compound & theory & remark & result \\
\hline
TiGa$_3$(001) on a scandium monoselenide (100) substrate & r2SCAN+rVV10 & - & work of separation 2.22 J/m²; shortest distance across 2.54 Å; contact potential 1.18 eV \\
cubic zinc sulfide (110) on a ScAuSn(110) substrate & r2SCAN+rVV10 & - & work of separation 1.03 J/m²; shortest distance across 2.48 Å; interface dipole 0.67 eV \\
La$_2$BiO$_2$(101) on a tetragonal zirconia(101) substrate & r2SCAN+rVV10 & this method failed a lab check: work of separation & work of separation 1.12 J/m² \\
tin(100) on a ThIr$_5$(11$\bar{2}$1) substrate & r2SCAN+rVV10 & - & work of separation 3.07 J/m²; shortest distance across 2.58 Å; contact potential -0.44 eV \\
Zr$_3$Al$_3$C$_5$(0001) on a praseodymium oxyiodide (001) substrate & r2SCAN+rVV10 & this method failed a lab check: work of separation & work of separation 0.37 J/m² \\
Ga$_3$PO$_7$(11$\bar{2}$0) on a beryllium oxide (11$\bar{2}$0) substrate & r2SCAN+rVV10 & - & work of separation 1.48 J/m²; shortest distance across 1.62 Å; interface dipole -0.22 eV \\
BaMg$_2$P$_2$(0001) on a barium magnesium tungstate (111) substrate & r2SCAN+rVV10 & - & work of separation 1.31 J/m²; shortest distance across 2.13 Å; interface dipole 2.75 eV \\
LiPb(11$\bar{2}$0) on a Cu$_2$CdGeTe$_4$(110) substrate & r2SCAN+rVV10 & this method failed a lab check: work of separation & work of separation 0.71 J/m² \\
stack of two TiNbTe$_4$ monolayers & r2SCAN+rVV10 & this method failed a lab check: work of separation & work of separation 0.367 J/m² \\
I-42d CuInSe2(103) on I-42d AgGaSe2(103), fit 2 & r2SCAN+rVV10 & - & work of separation 1.31 J/m²; shortest distance across 2.43 Å; interface dipole -0.52 eV \\
P63/mmc Hf(10-11) on Pnma NdScO3(001) & r2SCAN+rVV10 & this method failed a lab check: work of separation & work of separation 2.46 J/m² \\
ferroelectric orthorhombic hafnium oxide (100) on a scandium tantalate (010) substrate & r2SCAN+rVV10 & - & work of separation 2.68 J/m²; shortest distance across 2.07 Å; interface dipole 0.92 eV \\
SrNb$_4$O$_6$(001) on a rubidium calcium fluoride (100) substrate & r2SCAN+rVV10 & this method failed a lab check: work of separation & work of separation 0.90 J/m² \\
selenium(10$\bar{1}$0) on an indium borate (10$\bar{1}$1) substrate & r2SCAN+rVV10 & - & work of separation 0.44 J/m²; shortest distance across 2.71 Å; interface dipole -0.68 eV \\
Pd$_2$B(110) on a tellurium(10$\bar{1}$0) substrate & r2SCAN+rVV10 & this method failed a lab check: work of separation & work of separation 1.23 J/m² \\
Ni(111) on CaMoO4(001) (scheelite structure) & r2SCAN+rVV10 & this method failed a lab check: a work of adhesion's change between two substrates & work of separation 0.92 J/m²; work of adhesion (at most twice the metal's surface energy) 0.92 J/m²; contact angle 129 degrees \\
copper(111) on a CaNb$_2$O$_4$(011) substrate & r2SCAN+rVV10 & this method failed a lab check: work of separation & work of separation 1.73 J/m² \\
neodymium nitride (100) on a cesium sulfide (100) substrate & r2SCAN+rVV10 & - & work of separation 0.31 J/m²; shortest distance across 3.08 Å; interface dipole 1.91 eV \\
iridium(111) bonded to magnesium carbonate (10$\bar{1}$4) & r2SCAN+rVV10 & this method failed a lab check: a work of adhesion's change between two substrates & work of separation 0.57 J/m²; work of adhesion (at most twice the metal's surface energy) 0.57 J/m²; contact angle 144 degrees \\
lanthanum ferrite (001) on a barium orthovanadate (01$\bar{1}$2) substrate & r2SCAN+rVV10 & - & work of separation 1.29 J/m²; shortest distance across 2.44 Å; interface dipole 0.90 eV \\
Ti$_2$AlN(10$\bar{1}$0) on a hexagonal gallium nitride (10$\bar{1}$0) substrate & r2SCAN+rVV10 & this method failed a lab check: work of separation & work of separation 1.67 J/m² \\
P42/mnm CrO2(100) on P-1 HfZrO4(110) [baddeleyite (110)] & r2SCAN+rVV10 & this method failed a lab check: work of separation & work of separation 1.03 J/m² \\
thallium(0001) bonded to yttrium orthovanadate (110) & r2SCAN+rVV10 & this method failed a lab check: a work of adhesion's change between two substrates & work of separation 0.40 J/m²; work of adhesion (at most twice the metal's surface energy) 0.40 J/m²; contact angle 99 degrees \\
BaAg$_5$(10$\bar{1}$0) on a CuBSe$_2$(110) substrate & r2SCAN+rVV10 & this method failed a lab check: work of separation & work of separation 1.05 J/m² \\
hexagonal cadmium sulfide (11$\bar{2}$0) on a boron arsenide (110) substrate & r2SCAN+rVV10 & - & work of separation 0.66 J/m²; shortest distance across 1.87 Å; interface dipole -0.36 eV \\
lead(001) bonded to tantalum hemicarbide (0001) & r2SCAN+rVV10 & - & work of separation 2.49 J/m²; work of adhesion (at most twice the metal's surface energy) 0.93 J/m²; contact angle 0 degrees; spacing 2.47 Å \\
HfMo$_2$(110) on a Cu$_6$Sn$_5$(001) substrate & r2SCAN+rVV10 & - & work of separation 3.55 J/m²; shortest distance across 2.58 Å; contact potential -0.34 eV \\
palladium(111) bonded to tetragonal zirconia-type hafnium oxide (101) & r2SCAN+rVV10 & this method failed a lab check: a work of adhesion's change between two substrates & work of separation 1.33 J/m²; work of adhesion (at most twice the metal's surface energy) 1.33 J/m²; contact angle 107 degrees \\
silver(001) bonded to vanadium pentoxide (001) & r2SCAN+rVV10 & this method failed a lab check: a work of adhesion's change between two substrates & work of separation 0.82 J/m²; work of adhesion (at most twice the metal's surface energy) 0.82 J/m²; contact angle 112 degrees \\
P-3m1 Tm2O2S(01-11) on Cmc21 Si2N2O(110) & r2SCAN+rVV10 & - & work of separation 1.67 J/m²; shortest distance across 1.65 Å; interface dipole -1.71 eV \\
strontium(111) bonded to B-terminated rhenium diboride (0001) & r2SCAN+rVV10 & - & work of separation 2.37 J/m²; work of adhesion (at most twice the metal's surface energy) 0.86 J/m²; contact angle 0 degrees; spacing 2.22 Å \\
scandium monoselenide (100) on a CoPt(001) substrate & r2SCAN+rVV10 & - & work of separation 3.07 J/m²; shortest distance across 2.80 Å; contact potential -2.06 eV \\